First-principles data

With r2SCAN, we obtain for Hf on In's site next to a vacancy of Ga in InGaZnO4 [P2/m] (Ga and Zn ordered in rows, charge -2, on the In site with 6 O at 2.15 to 2.21 Å) an atoms-in-molecules (AIM) charge of one oxygen atom 1.3 Å from the defect's center of -1.24 e, an atoms-in-molecules (AIM) charge of one oxygen atom 1.5 Å from the defect's center of -1.29 e, an atoms-in-molecules (AIM) charge of one oxygen atom 2.7 Å from the defect's center of -1.31 e, an atoms-in-molecules (AIM) charge of one oxygen atom 2.8 Å from the defect's center of -1.32 e, an atoms-in-molecules (AIM) charge of one zinc atom 2.9 Å from the defect's center of 1.33 e and an atoms-in-molecules (AIM) charge of one gallium atom 2.9 Å from the defect's center of 1.92 e.
Calculations on a surface O atom (bonded to Si, and to Mg of the adsorbate; 2.0 Å below the adsorbate-free surface's top heavy atom) beside the adsorbed product of the step O-H* + O-Mg(C5H5)* → (O)2Mg* + CpH (earlier: MgCp2 binds at O-H and loses Cp as CpH) on amorphous SiO2 with 4.1 OH per nm² (coverage 0.69 per nm²) with r2SCAN on r2SCAN+rVV10 geometries (remark: one small patch, and a learned potential made the glass; the surface is metastable, as it has a lower form; the product may have lower forms) yield a Bader effective charge of oxygen in the ground state of -1.58 e and a q_Bader(O) with the core hole (hole charge included) of -0.88 e.
With r2SCAN on r2SCAN+rVV10 geometries, we obtain for a surface O atom (bonded to 3 Hf, and to Zr of the adsorbate; 0.4 Å below the adsorbate-free surface's top heavy atom) beside intact adsorbed ZrCl4 on bare (-111) surface of monoclinic HfO2 (surface coverage 0.76 nm⁻²) (remark: partly dissociated, with a bond stretched by over 18%) a Bader effective charge of oxygen in the ground state of -1.33 e and a q_Bader(O) with the core hole (hole charge included) of -0.83 e.
With r2SCAN, we obtain for the Va_O–Si_In center in bixbyite indium(III) oxide [Ia-3] (defect charge +3, In site with CN = 6, host d(In–O) = 2.13–2.23 Å) a mean Bader charge per atom for 2 O atoms lying 3.5 Å from the defect center of -1.26 e, an atoms-in-molecules (AIM) charge of one oxygen atom 3.8 Å from the defect's center of -1.28 e, an atoms-in-molecules (AIM) charge of one oxygen atom 4.1 Å from the defect's center of -1.27 e, an atoms-in-molecules (AIM) charge of one oxygen atom 4.2 Å from the defect's center of -1.27 e and an atoms-in-molecules (AIM) charge of one indium atom 4.4 Å from the defect's center of 1.94 e.
Calculations on a surface O atom (bonded to H and 2 Al; donating an H bond to Cl; 2.4 Å below the adsorbate-free surface's top heavy atom) beside reacted SiMeCl3 (split into CH3Cl2Si (on O) and Cl (with no bond to the surface)) on amorphous Al2O3 surface with OH at an areal density of 7.2 nm⁻² (surface coverage 0.90 nm⁻²) with r2SCAN on r2SCAN+rVV10 geometries (remark: one small patch, and a learned potential made the glass; the surface is metastable, as it has a lower form; other products may be lower) yield a Bader effective charge of oxygen in the ground state of -1.58 e and a q_Bader(O) with the core hole (hole charge included) of -0.92 e.